DFT results

When indium selenoiodide (No. 12) is calculated with MS2 (remark: doubtful: it includes the strain energy of another functional's geometry), the formation energy is -0.60 eV per atom. When In3Al2P4N (R3m) is calculated with PET-MAD-S 1.6 (machine-learned potential), the formation energy is -0.37 eV per atom. We ran AM05 on Al2VAsO8 (No. 216) and found that its formation energy is -1.97 eV per atom. When ordered CuIn0.5Ga0.5 (No. 123) is calculated with r²SCAN+SOC, the formation energy is 0.09 eV per atom. We ran PBEsol on Ru7Co (No. 225) and found that its formation energy is 0.14 eV per atom. We ran HSE06 on Cs2Sn2Br5I (No. 38) and found that its formation energy is -1.31 eV per atom. We ran RPA@r²SCAN on InB3N4 (No. 215) and found that its formation energy is -0.24 eV per atom. When ordered Zn0.5Cd0.5P2 (No. 7) is calculated with BEEF-vdW, the formation energy is -0.17 eV per atom. We ran PBEsol on Ti3Co2Cu3 (P-62m) and found that its formation energy is -0.23 eV per atom. When Ta3Nb3Cd3Ag (No. 38) is calculated with HSE06, the formation energy is 0.12 eV per atom. We ran r2SCAN on InGaNBi (P3m1) and found that its formation energy is 0.14 eV per atom. When ordered HgS0.4Se0.6 (No. 160) is calculated with PET-OMAD-S (machine-learned potential), the formation energy is -0.19 eV per atom. We ran PET-OMAD-S (machine-learned potential) on Zr3TaN (No. 221) and found that its formation energy is -0.76 eV per atom. We ran PBEsol on Sr2CaGaN3 (No. 123) and found that its formation energy is -0.68 eV per atom. When InGa6As7 (No. 160) is calculated with PET-OMAD-S (machine-learned potential), the formation energy is -0.28 eV per atom. We ran PET-MAD-S 1.6 (machine-learned potential) on InAl2AsBi2 (No. 156) and found that its formation energy is -0.11 eV per atom. We ran MS2 on SrAuNiZn (No. 160) (remark: doubtful: it includes the strain energy of another functional's geometry) and found that its formation energy is -0.24 eV per atom. When Cu4SiGeS4Te2 (No. 8) is calculated with PBEsol+D3(BJ) (remark: doubtful: it includes the strain energy of another functional's geometry), the formation energy is -0.28 eV per atom. We ran LDA on ordered Hf0.5Ti1.5N (No. 74) and found that its formation energy is -1.76 eV per atom. We ran BEEF-vdW on W2Ti2Te5Se3 (No. 6) (remark: doubtful: it includes the strain energy of another functional's geometry) and found that its formation energy is -0.44 eV per atom. We ran LDA on Y2Sc2InN5 (No. 71) (remark: doubtful: it includes the strain energy of another functional's geometry) and found that its formation energy is -1.69 eV per atom. We ran r²SCAN+D3(BJ) on Zr6Zn4InSn (No. 139) and found that its formation energy is -0.36 eV per atom. We ran MACE-MPA-0 (machine-learned potential) on Sr2Sc2O5 (No. 12) and found that its formation energy is -3.29 eV per atom. When MnTiF6 (R-3) is calculated with HSE06, the formation energy is -3.39 eV per atom. We ran PBEsol on MgZr2Rh3 (No. 123) and found that its formation energy is -0.75 eV per atom. When ordered Sr2Zn0.5Mg0.5 (No. 123) is calculated with MACE-MPA-0 (machine-learned potential), the formation energy is -0.08 eV per atom. We ran MACE-MPA-0+D3(BJ) (machine-learned potential) on Sr2ScBiO6 (R-3) and found that its formation energy is -2.69 eV per atom. We ran LDA on RbCdYBr3Cl3 (P1) (remark: doubtful: it includes the strain energy of another functional's geometry) and found that its formation energy is -1.89 eV per atom. When Na2TeF6 (P-31m) is calculated with PBEsol, the formation energy is -2.41 eV per atom. When MgCu2SiS4 (No. 121) is calculated with r2SCAN, the formation energy is -0.87 eV per atom. When CdBe2Zn2Se5 (No. 160) is calculated with PBEsol, the formation energy is -0.63 eV per atom. We ran r2SCAN on Ta2MoAsP2 (Amm2) and found that its formation energy is -0.76 eV per atom.